| Compound | Symmetry | System | Method | Remark | Result |
|---|---|---|---|---|---|
| w-AlN | - | complex formed by a nitrogen interstitial and germanium at the aluminum position, charge -1, spin 1/2, about Cs symmetry, nucleus: N with 3 Al at 1.83 to 1.91 Å and 1 Ge at 2.03 Å, 2.03 Å from the atom with the most spin | r2SCAN on HSE06 geometries | this charge is never the stable one | ¹⁴N nuclear quadrupole coupling constant 1.66 MHz; Voronoi spin population of the atom 0.146 electrons |
| hydroxylated anatase TiO2(001), with 4.7 terminal OH per nm² | - | I atom (in HI2OTi; bonded to Ti; accepting an H bond from O; one of 2 alike) of the adsorbed product of the step O-TiI3* + H2O → O-TiI2(OH)* + HI (earlier: TiI4 binds at O-H and loses I as HI), coverage 0.78 per nm² | r2SCAN on r2SCAN+rVV10 geometries | the real surface's full reconstruction is left out; the product may have lower forms | ground-state Bader charge of I -0.50 e; Bader charge of I with the core hole (hole charge included) 0.13 e; adsorbate Bader electron gain in the core-hole state (overstates charge transfer) 0.27 |
| aqueous [SrBr(H2O)6]⁺ ion | - | spin singlet, pentagonal-bipyramidal coordination | ωB97M-V/SMD//B3LYP-D4 with no outer waters | - | Wiberg bond order of the Sr–Br bond 0.14; Wiberg bond index between strontium and the aqua ligand 0.05 |
| Al substituting for Si at the coincidence interface of tetragonal WSi2(110) with Si-terminated 3C-SiC(111) | - | optimal segregation site, A = 0.71 nm² per solute, coincidence lattice of 4:9 surface meshes, azimuthal rotation 0.2°, SiC strained by -1.7% and -2.5% | r2SCAN | an idealized interface, with no sites tried inside the SiC | minimum Al-Si distance from the solute 2.60 angstrom; minimum Al-W distance from the solute 2.62 angstrom; minimum Al-C distance from the solute 3.18 angstrom; Bader charge of the Al solute 1.91 e; atomic volume of the Al solute (Voronoi) 14.8 Å3 |
| non-crystalline Si2N2O with 1.7 NH2, 3.4 OH and 3.4 NH terminations per nm² | - | O atom (bonded to C and Hf; accepting an H bond from N; one of 4 alike) of intact adsorbed Hf(OMe)4, 0.85 nm⁻² coverage | PBEsol ΔSCF on r2SCAN+rVV10 geometries | not checked against measurements; one small patch, and a learned potential made the glass; the surface is metastable, as it has a lower form | binding-energy shift ΔE_b of the O 1s photoemission peak, with O attached to C and Hf in gaseous hafnium(IV) methoxide as the reference -0.67 eV |
| second transition state in the aqueous oxidation of the Si-Ge bond of Si(GeH3)(OH)F-GeH3 (a cluster model of SiGe) by peracetic acid | - | 3 further explicit waters, etchant at 1 mol/L, multistep oxidation; at this point: Ge-O forms, Si-Ge breaks and O-O breaks | B3LYP-D4/C-PCM | - | length of the Si–Ge bond to the leaving group 2.486 angstrom; magnitude of the unstable-mode frequency 463 cm^-1 |
| Mn_Al at the Σ5(210)[001] STGB in RuAl (CsCl structure) | - | solute coverage of 0.84 nm⁻² | LDA + Landauer transport | the same calculation in r2SCAN missed its lab check on pure metals' clean boundaries; what a magnetic solute adds depends strongly on the functional; may not be converged | additional specific resistance due to the solute 0.080 fΩ m²; RA 1.76 fΩ m²; average electron reflection coefficient 70.2 %; areal Landauer conductance 0.3989 ×10¹⁵ S/m² |
| non-crystalline In–Ga–Zn oxide with [In]:[Ga]:[Zn] = 3:1:1 | - | In atom (neighbours O at 2.05, 2.12, 2.18 and 2.19 Å; H at 1.72 Å; nearest metal In at 3.02 Å; 1.72 Å from the defect) at an O vacancy with one H 2.4 Å away (charge 0; as H on metal; the missing O was bonded to 3 In and 1 Ga; the metals nearest to the vacant site are Ga at 1.6 Å, In at 2.3 Å, In at 2.5 Å, In at 3.6 Å and Ga at 3.8 Å) | r2SCAN | a learned potential made the glass; it may ionize in a larger cell; this form is never the stable one in HSE06 | atomic s spin population ρ_s in the PAW sphere -0.004 electrons; p component of the local spin magnetization in the PAW sphere 0.002 electrons; l = 2 spin population in the atom's PAW augmentation sphere 0.008 electrons |
| INT1 for aqueous OH⁻/N(CH3)4⁺-mediated Si–Ge cleavage in SiH(OH)2–GeH3 (SiGe cluster model) | - | 3 further explicit waters, etchant at 1 mol/L, its parts already together, associative path; at this point: adduct | B3LYP-D4/C-PCM | - | length of the Si–Ge bond to the leaving group 2.622 angstrom |
| non-crystalline In–Ga–Zn oxide with [In]:[Ga]:[Zn] = 4:1:1 | - | O atom (bonded to 1 In and 1 Ga; to 2 In and 1 Ga without the defect; 3.92 Å from the defect) at interstitial H (charge -1; as a hydroxyl; nearest metals In at 2.6 Å, In at 2.7 Å, In at 2.7 Å, In at 3.0 Å and In at 3.1 Å) | r2SCAN | such values missed their lab check; a learned potential made the glass; it may ionize in a larger cell; metals trap two of the electrons, and in HSE06 such forms are almost never as stable as charge +1 | ¹⁷O quadrupolar coupling constant C_Q -4.57 MHz; quadrupolar asymmetry parameter η_Q 0.86 |
| niobium silicide NbSi2 | #180 | zirconium diffusion via vacancies, Nb sublattice, paired with V_Nb, rich limits at the elemental references or the onset of spontaneous vacancy formation, other compounds not considered | PBEsol on r2SCAN geometries | the same calculation in r2SCAN missed its lab check; an upper bound; diffusion in real samples may be far faster | activation energy of diffusion with equilibrium vacancies, Nb-rich 8.64 eV; activation energy of diffusion with equilibrium vacancies, Si-rich 6.66 eV |
| AlH(CH3)2(g) + (CH3)3CNH2(g) → AlH((CH3)3CNH)(CH3)(g) + CH4(g) | - | - | ωB97X-D3(BJ) | - | new Al–N bond length in the first product 1.78 angstrom; Mayer bond index for the Al-N bond formed in the first product 1.22; Hirshfeld charge of Al in the first product 0.51 e; H-C bond length in the second product (bond formed by the reaction) 1.10 angstrom; MBO of the newly formed H–C bond in product 2 1.00 |
| Re | #194 | self-supporting film (orientation (10-11), thickness 1.05 nm), 10 atomic planes, top and bottom Re-terminated and truncated 0.35 Å above the next plane, [11-2-3] transport at 300 K | PBEsol + non-self-consistent spin-orbit coupling on rescaled r2SCAN geometries | not checked against measurements | ballistic conductance per unit width at E − E_F = -0.2 eV 8.95 G₀/nm; ballistic conductance per unit width at E − E_F = -0.1 eV 7.66 G₀/nm; ballistic conductance per unit width at E − E_F = +0.1 eV 7.86 G₀/nm; ballistic conductance per unit width at E − E_F = +0.2 eV 9.25 G₀/nm |
| c-BN | - | complex formed by an interstitial hydrogen atom and sulfur at the nitrogen position, charge state 0 | r2SCAN | such values missed their lab check, which had only other elements | B 1s E_B(defective) − E_B(pristine) in the initial-state picture for an atom 0.4 Å from the defect centre -0.85 eV; initial-state chemical shift of the B 1s binding energy with respect to the defect-free host, averaged over 3 atoms located 2.5 Å from the center of the defect 0.14 eV; initial-state chemical shift of the B 1s binding energy with respect to the defect-free host, averaged over 3 atoms located 2.8 Å from the center of the defect -0.05 eV; B 1s E_B(defective) − E_B(pristine) in the initial-state picture for an atom 4.5 Å from the defect centre 0.22 eV |
| gaseous SiH2(vinyl) | - | name: dihydrido(vinyl)silicon | binary-encounter-Bethe (BEB) theory on G0W0 levels//ωB97X-D3(BJ) | not checked against measurements | total electron-impact ionization cross section at 70 eV 9.69 Å²; total electron-impact ionization cross section at 100 eV 9.12 Å²; total electron-impact ionization cross section at 200 eV 6.89 Å²; total electron-impact ionization cross section at 500 eV 3.89 Å²; total electron-impact ionization cross section at 1000 eV 2.32 Å² |
| B4 ZnO | - | complex formed by nitrogen at the oxygen position and silver at the zinc position, charge -1, spin 1/2, about C3v symmetry, nucleus: O with 3 Zn at 1.92 to 1.93 Å and 1 Ag at 2.25 Å, 3.59 Å from the atom with the most spin, mean of 3 alike | HSE06 | - | integrated p spin density inside the atomic PAW sphere 0.024 electrons |
| WC | P-6m2 | dissolved Ge, rich limits set by the pure elements or spontaneous vacancies, ignoring other compounds | PBEsol on r2SCAN geometries | not checked against measurements | equilibrium E_a for interstitial diffusion from the ground-state site, W-rich 6.03 eV; equilibrium E_a for interstitial diffusion from the ground-state site, C-rich 5.54 eV |
| reactant complex of the gas-phase ligand exchange CuCl + Si(CH3)3(N(CH3)2) → Cu(N(CH3)2) + SiCl(CH3)3 | - | spin-zero state | ωB97X-D3(BJ) | - | entropy with respect to the infinitely separated reactants (298 K, 1 bar) -165.6 J/(mol K); Hirshfeld partial charge summed over the first reactant's atoms -0.21 e |
| CuAl2 intermetallic | #140 | antimony diffusion via vacancies, substitutional on the Al site, paired with V_Al | r2SCAN | not checked against measurements | solute–vacancy binding energy (positive = attractive) 0.31 eV |
| low quartz (SiO2) | - | oxygen divacancy, M_tot = 1 μ_B at q = +1, M_tot = 0 μ_B at q = 0, metastable state at q = +1 | r2SCAN | one charge is never the lowest (negative U); from an extrapolated curve; such values missed their lab check | Franck–Condon relaxation energy in charge state +1 after a vertical transition from charge state 0 1.64 eV; HR factor, q = +1, starting at the q = 0 geometry 37 |
| the reaction Ir(C2H4)2(Cp)* + O* → Ir(cyclo[CCHCHCHCH])(C2H4)2* + OH* on Ir(100) | - | - | rev-vdW-DF2 | this method puts whole depositions too far uphill; an adsorbate's ring lies on the surface, and has nearly left its metal | reaction energy with each species adsorbed separately -3.51 eV |
| amorphous In-Zn oxide (In:Zn = 5:1) | - | O atom (bonded to 2 In and 2 Zn; 2.72 Å from the defect) at an O vacancy holding one H (charge +1; as H on metal; the missing O was bonded to 2 In and 2 Zn; nearest metals Zn at 1.9 Å, In at 2.2 Å, In at 2.3 Å, Zn at 2.7 Å and In at 3.8 Å) | r2SCAN | such values missed their lab check; a learned potential made the glass; the sign means little, as η is near 1 | ¹⁷O quadrupolar coupling constant C_Q 0.99 MHz; quadrupolar asymmetry parameter η_Q 0.94 |
| amorphous form of Ga2O3 | - | O atom (bonded to 3 Ga; 3.21 Å from the defect) at an O vacancy (charge +2; the missing O was bonded to 4 Ga; nearest metals Ga at 2.1 Å, Ga at 2.1 Å, Ga at 2.3 Å, Ga at 2.4 Å and Ga at 3.1 Å) | LAK on r2SCAN geometries | such values missed their lab check; a learned potential made the glass | ¹⁷O quadrupolar coupling constant C_Q 6.38 MHz |
| V_O + F near the interface of a-Hf0.5Zr0.5O2 on a-SiO2 | - | z = 0.3 Å into amorphous Hf0.5Zr0.5O2, with z = 0 at interface 1 | r2SCAN | one site in one model; a metastable level in HSE06; includes a wider rearrangement of the stack; its depth differs with its charge; the same calculation in HSE06 missed its lab check | thermodynamic transition level ε(0/-1) relative to the valence band maximum of amorphous Hf0.5Zr0.5O2 2.54 eV |
| 4H-SiC | #186 | yttrium at the silicon position, 4H, Si(k) site, neutral charge state, 1 unpaired electron | r2SCAN | rough, as its electronic state depends on the k-points | Y off-site displacement Δr 0.18 angstrom |
| Hf adatom on Pd(100) | - | - | r2SCAN+rVV10 | this method missed its lab check on metal adatoms; the slab's magnetism may be an artefact | adsorption energy referenced to the isolated gas-phase atom (negative if bound) -8.580 eV |
| hydroxylated α-Al2O3(0001), with 15.3 bridging OH per nm² | - | band of the bend of OH bonded to three Al (the higher in wavenumber of 2 such; one mode per cell) at the reacting site after the step O-SiMe3* + Al2Me6 → O-Al2Me5* + SiMe4 (earlier: SiMe3(NMe2) binds at O-H and loses NMe2 as HNMe2), 1.4 nm² cell | r2SCAN+rVV10 | such values missed their lab check in r2SCAN+rVV10; the product may have lower forms | vibrational frequency in the harmonic approximation 1276 cm^-1; harmonic wavenumber ν̃ of the deuterated analogue (D instead of H) 936 cm^-1 |
| trigonal Te | - | interstitial phosphorus atom | r2SCAN+rVV10 with HSE06 band edges | an unsure finite-size correction; a lower state may be missing; a charge may not be stable; unreliable, as a larger cell changes the relaxation energy greatly; this method missed its lab check on levels | Franck–Condon shift for hole capture at charge 0 0.21 eV; average vibrational quantum for hole capture by a center of charge 0 8 meV |
| In_5 cluster on the clean InP(110) surface | - | before reaction with the surface | rev-vdW-DF2 | the same calculation in r2SCAN+rVV10 missed its lab check; the flat form isn't level | heaped or upright form energy, taken relative to the flat-lying form 0.51 eV |
| amorphous In-Ga-Zn oxide (In:Ga:Zn = 1:4:1) | - | O atom (neighbours Ga at 1.83 Å (which has 5 O), Ga at 1.85 Å (5 O), In at 2.35 Å (7 O)), defect-free, quenched sample 5 | LAK ΔSCF on r2SCAN geometries | not checked against measurements; a learned potential made the glass | XPS chemical shift ΔE_b of the O 1s level relative to its mean in the defect-free film -0.75 eV |
| monoclinic ZrO2 | #14 | gallium at the zirconium position, charge +1, spin 1, about C1 symmetry, nucleus: O with 1 Ga at 2.13 Å and 2 Zr at 2.28 to 2.36 Å, with the most spin | r2SCAN on HSE06 geometries | a lower, rearranged state exists | ¹⁷O quadrupolar coupling constant C_Q -12.8 MHz; Voronoi spin population of the atom 0.810 electrons |
| Ge(111) with one H on each top Ge atom | - | etch step (*Ge)SiBr3 + H(g) → *Ge• + SiHBr3(g) (H• breaking the last Si-Ge back bond, from the Si side), 1.25 nm^2 surface supercell | r2SCAN+rVV10 | not checked against measurements | energy of the separated products relative to the separated reactants -0.96 eV; reaction energy from the separated reactants to the adsorbed products, before desorption -1.32 eV; energy change on desorption of the gaseous product 0.36 eV |